Computed values

When orthorhombic TlF(100) covered by rock-salt LaBi(100) is calculated with r2SCAN+rVV10, the shortest nearest-neighbor distance across the interface is 2.23 Å and the interfacial dipole energy is 0.531 eV. When trigonal ZrTe₂(0001) covered by hexagonal Pd₂Si(101̄0) is calculated with r2SCAN+rVV10, the shortest nearest-neighbor distance across the interface is 2.61 Å and the Φ(Pd₂Si) − Φ(ZrTe₂) is -0.324 eV.